{"compound": "pristine (110) surface of rutile GeO2", "system": "ordered monolayer of the amine C4H11N (R-NH2 → RNH2*, R = butyl), molecules packed at 2.8 per nm², 1 to a cell", "method": "r²SCAN+rVV10 on rev-vdW-DF2 geometries", "remark": "not checked against measurements; sensitive to the slab's thickness", "average reaction energy per adsorbate (uncoated surface and gas as reference, negative = favourable) [eV]": -2.33}
{"compound": "clean (10-10) facet of AlN", "system": "ordered monolayer of the thiol C10H5F17S (R-SH → RS* + H*, R = 1H,1H,2H,2H-perfluorodecyl, H* on a surface anion), molecules packed at 2.59 per nm², 2 to a cell", "method": "r²SCAN+rVV10 on rev-vdW-DF2 geometries", "remark": "not checked against measurements; a packing with broken molecules is lower, so the layer may not last", "average reaction energy per adsorbate (uncoated surface and gas as reference, negative = favourable) [eV]": -3.98}
{"compound": "bare θ-TaN(0001), ending in Ta", "system": "ordered monolayer of the amine C4H11N (R-NH2 → RNH2*, R = butyl), 4.48 molecules per nm², 1 per cell", "method": "optB88-vdW on rev-vdW-DF2 geometries", "remark": "not checked against measurements; the uncoated surface has a lower, rebuilt form", "average reaction energy per adsorbate (uncoated surface and gas as reference, negative = favourable) [eV]": -1.49}
{"compound": "pristine (111) facet of Ir", "system": "ordered monolayer of the phosphonic acid C6H2F5O3P (R-PO(OH)2 → RPO3H* + ½ H2, R = pentafluorophenyl), molecules packed at 2.62 per nm², 1 to a cell", "method": "rev-vdW-DF2", "remark": "not checked against measurements; a thicker slab probably binds a little more strongly", "average reaction energy per adsorbate (uncoated surface and gas as reference, negative = favourable) [eV]": -1.49, "grafting energy per unit area from the vapour onto the ungrafted surface (negative = favourable) [eV/nm²]": -3.9}
{"compound": "bare tetragonal SrTiO3(001), SrO-ended", "system": "ordered monolayer of the phosphonic acid C8H19O3P (R-PO(OH)2 → RPO3H* + H*, R = octyl, H* on a surface anion), molecules packed at 4.95 per nm², 3 to a cell", "method": "BEEF-vdW on rev-vdW-DF2 geometries", "remark": "not checked against measurements", "average reaction energy per adsorbate (uncoated surface and gas as reference, negative = favourable) [eV]": -2.77}
{"compound": "pristine (110) surface of rutile SnO2", "system": "ordered monolayer of the thiol C12H23F3S (R-SH → RS* + H*, R = 12,12,12-trifluorododecyl, H* on a surface anion), molecules packed at 3.11 per nm², 2 to a cell", "method": "optB88-vdW on rev-vdW-DF2 geometries", "remark": "not checked against measurements; sensitive to the slab's thickness", "average reaction energy per adsorbate (uncoated surface and gas as reference, negative = favourable) [eV]": -3.23}
{"compound": "bare β-Ga2O3(010)", "system": "ordered monolayer of the amine C12H27N (R-NH2 → RNH2*, R = dodecyl), 1.46 molecules per nm², 1 per cell", "method": "r²SCAN+rVV10 on rev-vdW-DF2 geometries", "remark": "not checked against measurements; the uncoated surface has a lower, rebuilt form", "average reaction energy per adsorbate (uncoated surface and gas as reference, negative = favourable) [eV]": -3.10}
{"compound": "bare GaN(10-10)", "system": "ordered monolayer of the thiol C6H5F9S (R-SH → RS* + H*, R = 1H,1H,2H,2H-perfluorohexyl, H* on a surface anion), 3.04 molecules per nm², 1 per cell", "method": "r²SCAN+rVV10 on rev-vdW-DF2 geometries", "remark": "not checked against measurements", "average reaction energy per adsorbate (uncoated surface and gas as reference, negative = favourable) [eV]": -3.41}